La$_2$Si$_2$O$_7$ [P1] | GW (G0W0@r2SCAN) | calculated E$_g$^dir: 7.13 eV | calculated E$_g$^SOC: 7.12 eV | calculated lowest direct energy gap with spin–orbit effects: 7.12 eV
RhPd2PtGa2 [Pmc21] | DFT-r2SCAN | V$_{zz}$(Pt): 7.06 ×10²¹ V/m² | EFG asymmetry parameter η at the Pt site: 0.39
Mg4Nb2O9 [P-3c1], Nb on Mg's site, site 4d at 1/3 2/3 0.31 | r2SCAN with HSE06 band edges | (+3/+2) triple donor level above the valence band: 3.50 eV | (+3/+2) triple donor level below the conduction band: 1.77 eV | (+2/+1) double donor level above the valence band: 3.73 eV | (+2/+1) double donor level below the conduction band: 1.54 eV | (+1/0) donor level above the valence band: 4.37 eV | (+1/0) donor level below the conduction band: 0.90 eV
Ba$_3$Y$_4$O$_9$ [R32], holes | HSE06 with spin–orbit coupling (remark: The holes are so heavy that they may hop rather than move in bands, which the calculation assumes) | peak relaxation-time-normalized power factor at 600 K: 12 ×10¹⁰ W/(m K² s)
Tl2Ag5F12 [P-1] | r2SCAN shifted to the HSE06 gap | linear absorption coefficient (direct transitions, 589 nm): 10 per μm
Cs2NaHgF6 [Fm-3m] | DFT-HSE06 | calculated bandgap energy: 0.71 eV
ZnO, In dopant on a Zn site (In$_\text{Zn}$) | DFT-HSE06 (remark: further charges may be stable) | (+1/0) donor level above the valence band: 2.49 eV [measured: ZnO (P63mc): defect level below the conduction band = 63 meV (for In, donor, Zn site)]
Sc$_2$ZrTiO [P4/mmm] | r2SCAN with spin–orbit coupling | MAE/V: -0.068 MJ/m³ | magnetocrystalline anisotropy (MCA): -0.037 meV per magnetic atom
Nb$_{14}$RuIr [Cmmm], iridium-193 Mössbauer spectra | DFT-r2SCAN | Ir Mössbauer ΔE$_Q$: 3.15 mm/s | V$_{zz}$(Ir): 20.0 ×10²¹ V/m² | EFG asymmetry parameter η at the Ir site: 0.38
C$_3$H$_3$InO$_6$ [P6$_3$], Cl dopant on an O site (Cl$_\text{O}$), Wyckoff position 6c at (0.02, 0.58, 0.76) | r2SCAN+rVV10 with HSE06 band edges (remark: further charges may be stable) | (+1/-1) transition level above the valence band: 3.78 eV | (+1/-1) transition level below the conduction band: 3.02 eV
WSe2 [P-6m2] | r2SCAN with spin–orbit coupling (remark: The undoped crystal's own electrons and holes change the coefficient by 10 μV/K or more up to 10¹⁸ per cm³ at 900 K, and the second set's often at heavier doping and lower temperature too. Those values hang on the gap, and on giving electrons and holes the same relaxation time. r2SCAN usually makes a gap too narrow. HSE06 gives these bands a gap of 1.42 eV) | Seebeck coefficient at zero doping and 600 K with 1/τ(E) ∝ DOS(E): 144 μV K⁻¹ | Seebeck coefficient at zero doping and 900 K with 1/τ(E) ∝ DOS(E): 180 μV K⁻¹
Y$_4$RuIn$_3$ [P4/mmm] | DFT-r2SCAN | net magnetic moment μ: 0.00 μB/atom
HfPt$_5$Ge [P4/mmm] | DFT-r2SCAN | V$_{zz}$(Hf): -2.23 ×10²¹ V/m² | magnitude of the Hf quadrupole coupling constant: 182 MHz | maximum hafnium nuclear quadrupole resonance (NQR) frequency: 39.0 MHz
CoPt2Cu [Pmmm] | r2SCAN with spin–orbit coupling | Co orbital moment for magnetization along the b axis: 0.076 μ_B | Pt orbital moment for magnetization along the b axis: 0.049 μ_B | Cu orbital moment for magnetization along the b axis: 0.000 μ_B | orbital moment per Co atom (M ∥ a): 0.045 μ_B | orbital moment per Cu atom (M ∥ a): -0.006 μ_B
LiY$_3$Si$_2$O$_8$F$_2$ [C2/c], holes | r2SCAN with spin–orbit coupling (remark: The holes are so heavy that they may hop rather than move in bands, which the calculation assumes) | S (300 K, doping 1e+21 cm⁻³): 146 μV K⁻¹
Mn$_4$Co$_3$Pt [Pmmm] | r2SCAN with spin–orbit coupling | Pt orbital moment for magnetization along the c axis: 0.038 μ_B
molybdenite (MoS$_2$) [P6$_3$/mmc], Li dopant on a Mo site (Li$_\text{Mo}$) | DD-RSH-CAM (remark: further charges may be stable) | (0/-1) acceptor level above the valence band: 0.15 eV | (0/-1) acceptor level below the conduction band: 1.20 eV | (-1/-2) double acceptor level above the valence band: 0.91 eV | (-1/-2) double acceptor level below the conduction band: 0.44 eV
Hf$_4$Co$_3$Ni [R$\bar{3}$m] | r2SCAN with spin–orbit coupling | MAE/V: 0.91 MJ/m³ | magnetocrystalline anisotropy (MCA): 0.18 meV per magnetic atom
Sr5In3 [I4/mcm] | DFT-r2SCAN | unscreened intraband plasma energy: 1.81 eV | first (lowest) plasmon energy: 9.73 eV | quasi-static Q$_{LSPR}$ (−ε$_1$/ε$_2$) at 633 nm: 0.28 | solar absorptance α$_s$ (opaque): 47 % | luminous transmittance of a 10 nm thick film: 37 % | width of the energy range where the principal components of Re ε differ in sign: 0.00 eV
Gd$_{0.375}$Lu$_{0.625}$TaO$_4$ [P2/c], substitutionally disordered alloy | DFT-r2SCAN | spin magnetisation per atom: 0.00 μB/atom
AgAlO2 [P63/mmc], electrons | r2SCAN with spin–orbit coupling | S (900 K, doping 1e+21 cm⁻³): -75 μV K⁻¹
Ti2PtIn [P4/mmm] | DFT-r2SCAN | V$_{zz}$(Pt): -25.4 ×10²¹ V/m² | EFG asymmetry parameter η at the Pt site: 0.00
CsLiMnTe$_2$ [I$\bar{4}$m2] | r2SCAN with spin–orbit coupling | Mn orbital moment for magnetization along the c axis: 0.037 μ_B | μ$_{orb}$ of Mn (spins ∥ [1 $\bar{1}$ 0]): 0.029 μ_B
C$_{13}$H$_{21}$Cl$_2$Ir [P$\bar{1}$], iridium-193 Mössbauer spectra | r2SCAN+rVV10 | Ir Mössbauer ΔE$_Q$: 4.04 mm/s | V$_{zz}$(Ir): 23.5 ×10²¹ V/m² | EFG asymmetry parameter η at the Ir site: 0.85
NiCo4VS8 [R3m], neutral V vacancy, V-rich | DFT-r2SCAN (remark: ends as Co on V's site, 4.1 Å from a vacancy of Co) | formation enthalpy: 3.30 eV
Y$_6$IrSb$_2$ [P$\bar{6}$2m], iridium-193 Mössbauer spectra | r2SCAN+rVV10 | Ir Mössbauer ΔE$_Q$: 3.44 mm/s | V$_{zz}$(Ir): 22.3 ×10²¹ V/m² | EFG asymmetry parameter η at the Ir site: 0.00
CuAu-ordered CuInSe$_2$ | GW (G0W0@HSE06) | calculated bandgap energy: 0.94 eV [measured: CuInSe2 (chalcopyrite, I-42d): band gap = 1.0 eV (298 K)]
TiTaFeRu [F$\bar{4}$3m] | r2SCAN with spin–orbit coupling | Ru orbital moment for magnetization along the c axis: 0.002 μ_B | orbital moment per Fe atom (M ∥ a): 0.035 μ_B
CaZrCo4P4 [P4/mmm] | r2SCAN with spin–orbit coupling | Zr orbital moment for magnetization along the c axis: 0.009 μ_B | Co orbital moment for magnetization along the c axis: 0.028 μ_B | orbital moment per Zr atom (M ∥ a): 0.010 μ_B | orbital moment per Co atom (M ∥ a): 0.015 μ_B
Hf3VFe4 [P4/mmm] | r2SCAN with spin–orbit coupling | MAE/V: 1.04 MJ/m³ | magnetocrystalline anisotropy (MCA): 0.16 meV per magnetic atom | μ₀H_a: 11 T | magnetic hardness parameter κ: 4.90 | upper limit of the energy product: 11 kJ/m³
YVO$_3$ [P2$_1$/c] | r2SCAN+U | c-axis hole mass m$_h$,c: 3.4 m₀ | m*$_h$,b: 33 m₀ | m$_h$* along a: 34 m₀
Nb5WMn4 [P4/mmm] | DFT-r2SCAN | energy above the ground-state hull: 92 meV atom⁻¹